First-principles data

formula & space group & system & method & remark & result \\
\hline
ordered BaSe$_{0.25}$Te$_{0.75}$ & Cmmm & (001)-plane biaxial strain: +1.6% & revM11 & - & computed VBM–CBM gap 6.75 eV \\
MgO$_2$ (magnesium oxide) & Pa$\bar{3}$ & - & HSE06 hybrid DFT & - & volume per atom 9.4 Å3/atom \\
kotulskite (PdTe) & P63/mmc & +0.5% biaxial strain in the (0001) plane & PET-OMat-S (machine-learned potential) & - & strain-induced change in total energy 0.533 meV/atom; average of the two in-plane principal stresses (tension taken as positive) 0.756 GPa \\
Ag2 As1 Cl6 K1 & R$\bar{3}$ & - & MS2 & doubtful: it includes the strain energy of another functional's geometry & ΔE$_f$ -0.83 eV/atom \\